Simulation summary

Ce3Pt3In2Sn [Amm2] by r2SCAN meta-GGA -> indium electric field gradient (V_zz) 4.01 ×10²¹ V/m², In quadrupolar asymmetry parameter η_Q 0.48, modulus of the indium nuclear quadrupole coupling e²Qq/h 74.9 MHz, highest NQR transition frequency for In 12.2 MHz, tin electric field gradient (V_zz) 9.44 ×10²¹ V/m², Sn quadrupolar asymmetry parameter η_Q 0.56
Sm3NiGaS7 [P63] by r2SCAN meta-GGA -> nickel electric field gradient (V_zz) 1.07 ×10²¹ V/m², Ni quadrupolar asymmetry parameter η_Q 0.00, modulus of the nickel nuclear quadrupole coupling e²Qq/h 4.21 MHz, highest NQR transition frequency for Ni 2.10 MHz, gallium electric field gradient (V_zz) -0.21 ×10²¹ V/m², Ga quadrupolar asymmetry parameter η_Q 0.00
Cs2PbBi [Pbcm] by r²SCAN+rVV10 -> lead electric field gradient (V_zz) -23.0 ×10²¹ V/m², Pb quadrupolar asymmetry parameter η_Q 0.90, bismuth electric field gradient (V_zz) -67.7 ×10²¹ V/m², Bi quadrupolar asymmetry parameter η_Q 0.41, modulus of the bismuth nuclear quadrupole coupling e²Qq/h 691 MHz, highest NQR transition frequency for Bi 114 MHz
SrPdCuAl5 [Imm2] by r2SCAN meta-GGA -> strontium electric field gradient (V_zz) 5.74 ×10²¹ V/m², Sr quadrupolar asymmetry parameter η_Q 0.07, modulus of the strontium nuclear quadrupole coupling e²Qq/h 42.4 MHz, highest NQR transition frequency for Sr 7.06 MHz, copper electric field gradient (V_zz) -0.47 ×10²¹ V/m², Cu quadrupolar asymmetry parameter η_Q 0.17
ScW4O12 [C2/m] by r²SCAN+U -> scandium electric field gradient (V_zz) -4.96 ×10²¹ V/m², Sc quadrupolar asymmetry parameter η_Q 0.53, modulus of the scandium nuclear quadrupole coupling e²Qq/h 26.4 MHz, highest NQR transition frequency for Sc 5.49 MHz
HoAgSn [P63mc] by r2SCAN meta-GGA -> silver electric field gradient (V_zz) 1.18 ×10²¹ V/m², Ag quadrupolar asymmetry parameter η_Q 0.00, tin electric field gradient (V_zz) 5.85 ×10²¹ V/m², Sn quadrupolar asymmetry parameter η_Q 0.00
CsScGeCl6 [P312] by r²SCAN+rVV10 -> chlorine electric field gradient (V_zz) -6.17 ×10²¹ V/m², Cl quadrupolar asymmetry parameter η_Q 0.53, modulus of the chlorine nuclear quadrupole coupling e²Qq/h 12.2 MHz, highest NQR transition frequency for Cl 6.37 MHz
BaAg2NiF6 [P21/c] by r²SCAN+U -> silver electric field gradient (V_zz) -6.56 ×10²¹ V/m², Ag quadrupolar asymmetry parameter η_Q 0.36, barium electric field gradient (V_zz) 7.23 ×10²¹ V/m², Ba quadrupolar asymmetry parameter η_Q 0.67, modulus of the barium nuclear quadrupole coupling e²Qq/h 41.3 MHz, highest NQR transition frequency for Ba 22.1 MHz
Rb3CaMn2Br9 [P-3m1] by r²SCAN+U+rVV10 -> calcium electric field gradient (V_zz) -0.171 ×10²¹ V/m², Ca quadrupolar asymmetry parameter η_Q 0.00, modulus of the calcium nuclear quadrupole coupling e²Qq/h 0.168 MHz, highest NQR transition frequency for Ca 0.036 MHz, manganese electric field gradient (V_zz) 0.086 ×10²¹ V/m², Mn quadrupolar asymmetry parameter η_Q 0.00
K2CeCdO4 [P2/m] by r2SCAN meta-GGA -> cerium electric field gradient (V_zz) 18.1 ×10²¹ V/m², Ce quadrupolar asymmetry parameter η_Q 0.18, cadmium electric field gradient (V_zz) 6.05 ×10²¹ V/m², Cd quadrupolar asymmetry parameter η_Q 0.35
La2MgAu4Zn3 [P-4m2] by r2SCAN meta-GGA -> lanthanum electric field gradient (V_zz) 4.92 ×10²¹ V/m², La quadrupolar asymmetry parameter η_Q 0.02, modulus of the lanthanum nuclear quadrupole coupling e²Qq/h 24.5 MHz, highest NQR transition frequency for La 5.25 MHz, magnesium electric field gradient (V_zz) -0.66 ×10²¹ V/m², Mg quadrupolar asymmetry parameter η_Q 0.00
Rb2HgSe2 [Ibam] by r²SCAN+rVV10 -> rubidium electric field gradient (V_zz) 2.86 ×10²¹ V/m², Rb quadrupolar asymmetry parameter η_Q 0.84, modulus of the rubidium nuclear quadrupole coupling e²Qq/h 9.22 MHz, highest NQR transition frequency for Rb 5.13 MHz, selenium electric field gradient (V_zz) -22.0 ×10²¹ V/m², Se quadrupolar asymmetry parameter η_Q 0.02
CrB-type HfAl [Cmcm] by r2SCAN meta-GGA -> hafnium electric field gradient (V_zz) -22.4 ×10²¹ V/m², Hf quadrupolar asymmetry parameter η_Q 0.45, modulus of the hafnium nuclear quadrupole coupling e²Qq/h 1829 MHz, highest NQR transition frequency for Hf 384 MHz, aluminum electric field gradient (V_zz) 2.05 ×10²¹ V/m², Al quadrupolar asymmetry parameter η_Q 0.26
La4BiAs2P [P2/m] by r²SCAN+rVV10 -> bismuth electric field gradient (V_zz) 2.49 ×10²¹ V/m², Bi quadrupolar asymmetry parameter η_Q 0.72, modulus of the bismuth nuclear quadrupole coupling e²Qq/h 25.4 MHz, highest NQR transition frequency for Bi 4.05 MHz, phosphorus electric field gradient (V_zz) 0.23 ×10²¹ V/m², P quadrupolar asymmetry parameter η_Q 0.64
NaTlWF6 [P-31c] by r²SCAN+U -> tungsten electric field gradient (V_zz) 39.1 ×10²¹ V/m², W quadrupolar asymmetry parameter η_Q 0.00, fluorine electric field gradient (V_zz) 8.00 ×10²¹ V/m², F quadrupolar asymmetry parameter η_Q 0.41
Y6RuO12 [R-3] by r2SCAN meta-GGA -> yttrium electric field gradient (V_zz) -13.9 ×10²¹ V/m², Y quadrupolar asymmetry parameter η_Q 0.52, ruthenium electric field gradient (V_zz) -9.67 ×10²¹ V/m², Ru quadrupolar asymmetry parameter η_Q 0.60, modulus of the ruthenium nuclear quadrupole coupling e²Qq/h 108 MHz, highest NQR transition frequency for Ru 30.4 MHz
Ba3BiN [P63/mmc] by r²SCAN+rVV10 -> barium electric field gradient (V_zz) 6.98 ×10²¹ V/m², Ba quadrupolar asymmetry parameter η_Q 0.64, modulus of the barium nuclear quadrupole coupling e²Qq/h 39.8 MHz, highest NQR transition frequency for Ba 21.2 MHz, bismuth electric field gradient (V_zz) 8.23 ×10²¹ V/m², Bi quadrupolar asymmetry parameter η_Q 0.00
CeUVO6 [P-31c] by r²SCAN+U -> vanadium electric field gradient (V_zz) 7.28 ×10²¹ V/m², V quadrupolar asymmetry parameter η_Q 0.00, modulus of the vanadium nuclear quadrupole coupling e²Qq/h 9.16 MHz, highest NQR transition frequency for V 1.96 MHz, oxygen electric field gradient (V_zz) -2.39 ×10²¹ V/m², O quadrupolar asymmetry parameter η_Q 0.68
Na2AgPaSe4 [P2/m] by r²SCAN+rVV10 -> silver electric field gradient (V_zz) 1.92 ×10²¹ V/m², Ag quadrupolar asymmetry parameter η_Q 0.48
Sc6Pt13In4 [Im-3m] by r2SCAN meta-GGA -> scandium electric field gradient (V_zz) -3.18 ×10²¹ V/m², Sc quadrupolar asymmetry parameter η_Q 0.00, modulus of the scandium nuclear quadrupole coupling e²Qq/h 16.9 MHz, highest NQR transition frequency for Sc 3.62 MHz, indium electric field gradient (V_zz) 20.1 ×10²¹ V/m², In quadrupolar asymmetry parameter η_Q 0.00
Pb2PuCl8 [C2/m] by r²SCAN+rVV10 -> lead electric field gradient (V_zz) -16.2 ×10²¹ V/m², Pb quadrupolar asymmetry parameter η_Q 0.51
C18H14ClNO2 [P21] by r²SCAN+rVV10 -> nitrogen electric field gradient (V_zz) -8.01 ×10²¹ V/m², N quadrupolar asymmetry parameter η_Q 0.20, modulus of the nitrogen nuclear quadrupole coupling e²Qq/h 3.96 MHz, highest NQR transition frequency for N 3.17 MHz, chlorine electric field gradient (V_zz) 34.0 ×10²¹ V/m², Cl quadrupolar asymmetry parameter η_Q 0.12
Zr4NiC3 [P63/mmc] by r2SCAN meta-GGA -> nickel electric field gradient (V_zz) 3.10 ×10²¹ V/m², Ni quadrupolar asymmetry parameter η_Q 0.00, modulus of the nickel nuclear quadrupole coupling e²Qq/h 12.1 MHz, highest NQR transition frequency for Ni 6.06 MHz
TiCuBi [Pmma] by r²SCAN+rVV10 -> titanium electric field gradient (V_zz) -4.44 ×10²¹ V/m², Ti quadrupolar asymmetry parameter η_Q 0.37, modulus of the titanium nuclear quadrupole coupling e²Qq/h 26.5 MHz, highest NQR transition frequency for Ti 5.60 MHz, copper electric field gradient (V_zz) 4.83 ×10²¹ V/m², Cu quadrupolar asymmetry parameter η_Q 0.92
Cs4RbK3Cl8 [R-3m] by r²SCAN+rVV10 -> rubidium electric field gradient (V_zz) 2.10 ×10²¹ V/m², Rb quadrupolar asymmetry parameter η_Q 0.00, modulus of the rubidium nuclear quadrupole coupling e²Qq/h 6.76 MHz, highest NQR transition frequency for Rb 3.38 MHz, potassium electric field gradient (V_zz) 0.63 ×10²¹ V/m², K quadrupolar asymmetry parameter η_Q 0.38
Rb2NaGaO3 [C2/m] by r2SCAN meta-GGA -> sodium electric field gradient (V_zz) -1.01 ×10²¹ V/m², Na quadrupolar asymmetry parameter η_Q 0.91, modulus of the sodium nuclear quadrupole coupling e²Qq/h 2.54 MHz, highest NQR transition frequency for Na 1.43 MHz, gallium electric field gradient (V_zz) 8.66 ×10²¹ V/m², Ga quadrupolar asymmetry parameter η_Q 0.27
SrScAs [I4/mmm] by r²SCAN+rVV10 -> strontium electric field gradient (V_zz) -2.04 ×10²¹ V/m², Sr quadrupolar asymmetry parameter η_Q 0.00, modulus of the strontium nuclear quadrupole coupling e²Qq/h 15.0 MHz, highest NQR transition frequency for Sr 2.50 MHz, scandium electric field gradient (V_zz) -3.62 ×10²¹ V/m², Sc quadrupolar asymmetry parameter η_Q 0.80
LuFeB4 [Pbam] by r2SCAN meta-GGA -> lutetium electric field gradient (V_zz) -4.98 ×10²¹ V/m², Lu quadrupolar asymmetry parameter η_Q 0.02, modulus of the lutetium nuclear quadrupole coupling e²Qq/h 420 MHz, highest NQR transition frequency for Lu 90.0 MHz, iron electric field gradient (V_zz) -1.23 ×10²¹ V/m², Fe quadrupolar asymmetry parameter η_Q 0.43
Na3FeSn3S8 [R-3m] by r2SCAN meta-GGA -> tin electric field gradient (V_zz) 7.39 ×10²¹ V/m², Sn quadrupolar asymmetry parameter η_Q 0.35
Ti4Mn2Zn3C3 [C2/c] by r2SCAN meta-GGA -> manganese electric field gradient (V_zz) 0.69 ×10²¹ V/m², Mn quadrupolar asymmetry parameter η_Q 0.21, modulus of the manganese nuclear quadrupole coupling e²Qq/h 5.54 MHz, highest NQR transition frequency for Mn 1.65 MHz
C4H12I5N [C2/c] by r²SCAN+rVV10 -> nitrogen electric field gradient (V_zz) -0.051 ×10²¹ V/m², N quadrupolar asymmetry parameter η_Q 0.42, modulus of the nitrogen nuclear quadrupole coupling e²Qq/h 0.025 MHz, highest NQR transition frequency for N 0.021 MHz
La2Rh4AlGe3 [P-4m2] by r2SCAN meta-GGA -> lanthanum electric field gradient (V_zz) 3.79 ×10²¹ V/m², La quadrupolar asymmetry parameter η_Q 0.00, modulus of the lanthanum nuclear quadrupole coupling e²Qq/h 18.9 MHz, highest NQR transition frequency for La 4.04 MHz, aluminum electric field gradient (V_zz) -0.98 ×10²¹ V/m², Al quadrupolar asymmetry parameter η_Q 0.00